DFT results

Task: estimate the HSE06 on r2SCAN geometries result for hexagonal SiC (4H, P6₃mc) containing 7.6×10²⁰ Zn atoms/cm³ in place of 1.56% of the Si atoms (uncharged dopants in a regular array, each on a hexagonal site next to 4 carbon atoms, r2SCAN lattice as before doping, 3m symmetry at the dopant, SOC ignored) (remark: not checked against measurements; another form is close in energy, and other methods may prefer it; the valence band edge is ill-defined).
Answer: calculated band-centre energy of the second-lowest minority-spin gap-state band, referenced to the VBM 0.70 eV, calculated band bottom of the second-lowest minority spin impurity band in the band gap above the valence band maximum 0.55 eV, calculated upper edge of the second-lowest minority-spin in-gap impurity band relative to the VBM 0.85 eV, occupation of the second-lowest minority-spin in-gap impurity band 5 %, Zn character of the second-lowest minority-spin in-gap impurity band 16 % and projected weight on the zinc dopant's neighbours of the second-lowest minority-spin impurity band in the band gap 39 %

Task: estimate the HSE06 on r2SCAN geometries result for 4H-SiC (P63mc) with Tl on 2.78% of the Si sites (1.3×10²¹ cm⁻³) (periodic array of neutral dopants, site beside 4 C (hexagonal), at the undoped r2SCAN lattice, site symmetry 3m, no spin-orbit coupling) (remark: not checked against measurements; another form is close in energy, and other methods may prefer it; the valence band edge is ill-defined).
Answer: calculated band-centre energy of the second-lowest minority-spin gap-state band, referenced to the VBM 0.70 eV, calculated band bottom of the second-lowest minority spin impurity band in the band gap above the valence band maximum 0.65 eV, calculated upper edge of the second-lowest minority-spin in-gap impurity band relative to the VBM 0.86 eV, occupation of the second-lowest minority-spin in-gap impurity band 25 %, Tl character of the second-lowest minority-spin in-gap impurity band 17 % and projected weight on the thallium dopant's neighbours of the second-lowest minority-spin impurity band in the band gap 38 %